First-principles data

amorphous In-Ga oxide (In:Ga = 1:1), In atom (bonded to 6 O at 2.10 to 2.27 Å), defect-free, quenched sample 1
functional: DFT (r2SCAN)
remark: such values missed their lab check, which had only other elements; a learned potential made the glass
¹¹⁵In quadrupole coupling C_Q (eQV_zz/h): 183 MHz
asymmetry parameter of the nuclear quadrupole interaction: 0.46